1. Si(100)-(2×1), with one H on each dimer atom, (tert-butyl)phosphine adsorbed, 1.18 nm² cell: HSE06-D3(BJ)//r2SCAN+rVV10 (remark: not checked against measurements) adsorption energy of the intact molecule, negative when bound -0.46 eV
2. clean W(110) surface, tris(dimethylamino)silane adsorbed on a full inhibitor layer of (dimethylamino)trimethylsilane (bound by SiMe3(NMe2) → SiC5H14N* + ½ H2; 2.0 per nm²), less one molecule per cell,, simulation cell cross-section 1.48 nm²: rev-vdW-DF2//r2SCAN+rVV10 (remark: not checked against measurements) adsorption energy of the intact molecule, negative when bound -1.18 eV
3. Cu2O(100) with 5.6 bridging OH/nm² (model of native copper oxide), H2 adsorbed on a full inhibitor layer of bis(dimethylamino)dimethylsilane (bound by SiMe2(NMe2)2 + H* → SiC4H12N* + C2H7N; 1.4 per nm²), simulation cell cross-section 1.43 nm²: r2SCAN+rVV10 (remark: this method missed its lab check on layers' densities and losses) adsorption energy of the intact molecule, negative when bound -0.07 eV
4. bare TiSi2(001) in the C54 phase, MoO2Cl2 adsorbed on a full inhibitor layer of ethanol (bound by EtOH → C2H5O* + H*; 5.1 per nm²), less one molecule per cell,, simulation cell cross-section 1.57 nm²: optB88-vdW//r2SCAN+rVV10 (remark: not checked against measurements; the slab has a lower form) adsorption energy of the intact molecule, negative when bound -1.87 eV
5. amorphous SiO2 surface bearing 4.1 OH groups per nm², tetrakis(dimethylamido)hafnium adsorbed on a full inhibitor layer of butyl(dimethylamino)dimethylsilane (bound by SiMe2(nBu)(NMe2) + H* → SiC6H15* + C2H7N; 2.1 per nm²), simulation cell cross-section 1.45 nm²: optB88-vdW//r2SCAN+rVV10 (remark: not checked against measurements; one patch of a glass that a learned potential made; the slab has a lower form) adsorption energy of the intact molecule, negative when bound -1.17 eV
6. clean Ru(0001) surface, isopropoxodimethylaluminium adsorbed on a full inhibitor layer of acetylacetone (enol) (bound by Hacac → C5H7O2* + ½ H2; 2.5 per nm²), simulation cell cross-section 1.57 nm²: rev-vdW-DF2//r2SCAN+rVV10 (remark: not checked against measurements) adsorption energy of the intact molecule, negative when bound -1.22 eV
7. amorphous Al2O3 surface bearing 7.2 OH groups per nm², 1,2-ethanedithiol adsorbed, simulation cell cross-section 1.11 nm²: rev-vdW-DF2//r2SCAN+rVV10 (remark: not checked against measurements; one patch of a glass that a learned potential made; the slab has a lower form) adsorption energy of the intact molecule, negative when bound -0.99 eV
8. clean (100) surface of TiN, MoF6 adsorbed on a full inhibitor layer of butanal (bound by butanal → C4H7O* + ½ H2; 5.6 per nm²), simulation cell cross-section 1.78 nm²: r2SCAN+rVV10 (remark: not checked against measurements; it binds more strongly between the inhibitors; the adsorbed precursor is ionized, so this holds only at about one per cell) adsorption energy of the intact molecule, negative when bound -1.33 eV
9. a-Si3N4 slab terminated by NH2 (4.3 nm⁻²) and NH (4.3 nm⁻²), HfCl4 adsorbed on a full inhibitor layer of acetic acid (bound by AcOH + NH2* → C2H3O2* + NH3; 4.3 per nm²), simulation cell cross-section 1.16 nm²: rev-vdW-DF2//r2SCAN+rVV10 (remark: not checked against measurements; one patch of a glass that a learned potential made; the slab has a lower form) adsorption energy of the intact molecule, negative when bound -1.51 eV
10. amorphous TiO2 surface bearing 4.1 OH groups per nm², (1-ethyl-1,4-cyclohexadiene)(ethylbenzene)ruthenium adsorbed, simulation cell cross-section 1.46 nm²: optB88-vdW//r2SCAN+rVV10 (remark: not checked against measurements; crowded by its periodic images; one patch of a glass that a learned potential made) adsorption energy of the intact molecule, negative when bound -1.63 eV
11. bare Cu(111), (cyclopentadienyl)tris(dimethylamido)hafnium adsorbed on a full inhibitor layer of 2,2,6,6-tetramethyl-3,5-heptanedione (enol) (bound by Hthd → C11H19O2* + ½ H2; 1.3 per nm²), 1.48 nm² cell: optB88-vdW//r2SCAN+rVV10 (remark: not checked against measurements; the inhibitors move aside, over an unknown barrier) adsorption energy of the intact molecule, negative when bound -1.24 eV
12. a-Ta2O5 (4.7 OH/nm²) bearing O-MoO2Cl* from O-H* + MoO2Cl2 → O-MoO2Cl* + HCl, H2 adsorbed, simulation cell cross-section 1.27 nm²: r2SCAN+rVV10 (remark: not checked against measurements; one patch of a glass that a learned potential made; the precursor's own reaction is doubtful; the reference surface relaxed to a lower form; the slab has a lower form) adsorption energy of the intact molecule, negative when bound -0.09 eV
13. hydroxylated monoclinic ZrO2(-111), with 4.5 bridging OH per nm², MoO2Cl2 adsorbed on a full inhibitor layer of (dimethylamino)trimethylsilane (bound by SiMe3(NMe2) + H* → SiC3H9* + C2H7N; 3.0 per nm²), less one molecule per cell,, 1.33 nm² cell: ωB97M-V//r2SCAN+rVV10 (remark: not checked against measurements; includes a rearrangement of the surface) adsorption energy of the intact molecule, negative when bound -1.94 eV
14. amorphous HfO2 surface bearing 6.7 OH groups per nm², isopropoxodimethylaluminium adsorbed, simulation cell cross-section 1.19 nm²: optB88-vdW//r2SCAN+rVV10 (remark: not checked against measurements; includes a rearrangement of the surface; one patch of a glass that a learned potential made) adsorption energy of the intact molecule, negative when bound -2.66 eV
15. native oxide of molybdenum, modeled as amorphous MoO3 with 4.1 OH per nm², Hf(NO3)4 adsorbed, simulation cell cross-section 1.46 nm²: rev-vdW-DF2//r2SCAN+rVV10 (remark: not checked against measurements; one patch of a glass that a learned potential made) adsorption energy of the intact molecule, negative when bound -0.97 eV
16. clean Mo(110) surface, MoCl5 adsorbed on a full inhibitor layer of hexanethiol (bound by HexSH → C6H13* + S* + ½ H2; 2.6 per nm²), simulation cell cross-section 1.54 nm²: rev-vdW-DF2//r2SCAN+rVV10 (remark: not checked against measurements; the adsorbed precursor is ionized, so this holds only at about one per cell) adsorption energy of the intact molecule, negative when bound -1.59 eV
17. AlN(0001), with NH2 on three in four of the top Al atoms and NH3 on the rest, HfI4 adsorbed, 1.00 nm² cell: HSE06-D3(BJ)//r2SCAN+rVV10 (remark: not checked against measurements; the polar slab has an unscreened field) adsorption energy of the intact molecule, negative when bound -2.36 eV